Formula	Space group	Case	Functional	Remark	Result
YSiTe3	-	neutral Si-on-Te antisite in a sheet, 40-atom cell, from the pure elements	hybrid DFT (HSE06)	doubtful: it includes the strain energy of another functional's geometry	formation energy 3.46 eV
rhombohedral BiFeO3	R3c	Pt substituting for Fe, 1 in 8	DFT (LDA)	doubtful: it includes the strain energy of another functional's geometry	substitutional energy 2.43 eV
ScPtSn	-	(10-10) film, about 8 Å thick, with Ni for the outermost Pt	DFT (r2SCAN)	-	electron work function 4.65 eV
Ca2Ti3O8(110)	C2/m, No. 12	thickness t = 10.4 Å	hybrid DFT (HSE06)	-	average nearest-neighbor distance ⟨dNN⟩ 1.918 Å; distance between the top and bottom atomic planes of the slab 9.211 Å; minimum interatomic distance 1.704 Å
BaSiF6 (barium hexafluorosilicate)	R-3m, No. 166	(11-20) surface plane, thickness t = 7.2 Å	DFT (PBEsol)	-	EA 1.58 eV
half-Heusler MgNiSb	F-43m, No. 216	substitutional cadmium impurity at the magnesium site, 12.5% Cd doping	hybrid DFT (HSE06)	-	density of states within about 0.4 eV of the Fermi energy 0.361 states/eV per atom
YbNi2As2	Fmmm, No. 69	-	HISS	-	density of states within about 0.4 eV of the Fermi energy 0.320 states/eV per atom
Pt2OCl2	I41/amd, No. 141	-	MACE-MPA-0 (machine-learned potential)	-	C11 77.64 GPa; C12 15.46 GPa; C13 25.07 GPa; C33 34.65 GPa; C44 -1.72 GPa; frequency of the highest optical mode at Γ in the computed cell 324.3 cm-1
In3Te4	R-3m, No. 166	substitutional sulfur impurity at the tellurium site (3-fold site), 1 out of 16	PET-MAD-S 1.6 (machine-learned potential)	doubtful: it includes the strain energy of another functional's geometry	substitutional energy -0.40 eV
Ir2CoNiRh2Al8	Imm2, No. 44	-	DFT (LDA)	doubtful: it includes the strain energy of another functional's geometry	energy relative to the composition-weighted average of IrCoRhAl4 and IrNiRhAl4 in their Amm2 forms 0.796 meV per atom
KVCl6(110)	F-43m, No. 216	thickness t = 6.8 Å	HISS	-	computed Eg (direct) 2.570 eV
V4W5	I4/mmm	(100) surface, 9.2 Å film	vdW-DF	doubtful: it includes the strain energy of another functional's geometry	surface energy 3.28 J/m2
Sc2ZrIn	I4/mmm	(100) surface, 10.9 Å film	BEEF-vdW	-	electron work function 3.65 eV
InGaAl2S6	C2/c	neutral In vacancy, 40-atom cell, from the pure elements	r2SCAN+rVV10	-	formation energy 4.93 eV
Zr6MoAg(100)	C2/m, No. 12	thickness t = 11.6 Å	hybrid DFT (HSE06)	-	density of states within about 0.2 eV of the Fermi energy 0.725 states/eV per atom
VPt(110)	P4/mmm, No. 123	thickness t = 5.7 Å	BEEF-vdW	-	density of states within about 0.2 eV of the Fermi energy 1.211 states/eV per atom
Cs2KInCl6	Fm-3m	(110) surface, 7.7 Å film	DFT (PBEsol)	-	EA 2.94 eV
CdHgSSe	Pmn21, No. 31	-	DFT (r2SCAN)	-	conduction-band effective mass 0.05 m_0
Nb4AuAlC2	P-6m2	(11-20) surface, 6.2 Å film	DFT (r2SCAN)	-	average nearest-neighbor distance ⟨dNN⟩ 2.243 Å; distance between the top and bottom atomic planes of the slab 4.615 Å; minimum interatomic distance 2.030 Å
AuTeH	P-1, No. 2	neutral vacant gold site (2-fold site), 36-atom cell, μi = μi(pure element)	rVV10	-	formation energy 0.60 eV
Ga3AlAs2Sb2	Cmm2, No. 35	neutral gallium antisite on the aluminum site, 32-atom cell, μi = μi(pure element)	DFT (PBEsol)	-	formation energy 0.10 eV
Ba2Si3O8 (dibarium trisilicate)	P21/c, No. 14	(001) surface plane, thickness t = 13.9 Å	HSEsol	-	E_vac − E_VBM 4.44 eV
Ti3Cu2Ga	P4/mmm, No. 123	substitutional aluminum impurity at the gallium site, 1 out of 4	DFT (LDA)	doubtful: it includes the strain energy of another functional's geometry	substitutional energy 0.20 eV
tetragonal CeC2	I4/mmm	(110) surface, 13.1 Å film	r2SCAN+D4	-	surface energy 0.95 J/m2